Computed values

BiSbSTe2 (R3m)
functional: r2SCAN+rVV10
lowest q = 0 optical phonon frequency ν_opt (minus sign if imaginary): 38.65 cm-1

Sn2SSe (Pmn21)
functional: r2SCAN+rVV10
lowest q = 0 optical phonon frequency ν_opt (minus sign if imaginary): 37.21 cm-1

GaAlSc2P4 (P4/mmm, No. 123)
functional: PET-MAD-S 1.6 (machine-learned potential)
lowest q = 0 optical phonon frequency ν_opt (minus sign if imaginary): -55.79 cm-1

Ga6BSi2 (P-62m, No. 189)
functional: SevenNet-l3i5 (machine-learned potential)
lowest q = 0 optical phonon frequency ν_opt (minus sign if imaginary): -51.34 cm-1

wurtzite cadmium selenide, under uniaxial strain of +3% in the [0001] direction
functional: Stillinger-Weber (force field)
lowest q = 0 optical phonon frequency ν_opt (minus sign if imaginary): 72.75 cm-1

TaPt2Si3 (Pmc21)
functional: PET-OMat-S (machine-learned potential)
lowest q = 0 optical phonon frequency ν_opt (minus sign if imaginary): 37.55 cm-1

CuPt-ordered In2PAs, under uniaxial strain of -1% in the [0001] direction
functional: PBE
lowest q = 0 optical phonon frequency ν_opt (minus sign if imaginary): 46.60 cm-1

SnZr3 (Fm-3m, No. 225), under uniaxial strain of +1.5% in the [111] direction
functional: SevenNet-0 (machine-learned potential)
lowest q = 0 optical phonon frequency ν_opt (minus sign if imaginary): 103.0 cm-1

GaInS3 (R32, No. 155)
functional: PBEsol
lowest q = 0 optical phonon frequency ν_opt (minus sign if imaginary): 65.92 cm-1

Sc2Cl3Br3 (R3, No. 146)
functional: SevenNet-0+D3(BJ) (machine-learned potential)
lowest q = 0 optical phonon frequency ν_opt (minus sign if imaginary): 57.89 cm-1

Co2RuSi6 (P-3m1, No. 164)
functional: LDA
lowest q = 0 optical phonon frequency ν_opt (minus sign if imaginary): 104.0 cm-1

tetragonal barium titanate (P4mm, No. 99), +2% uniaxial deformation along [100], cell otherwise fixed
functional: SevenNet-l3i5 (machine-learned potential)
lowest q = 0 optical phonon frequency ν_opt (minus sign if imaginary): -242.0 cm-1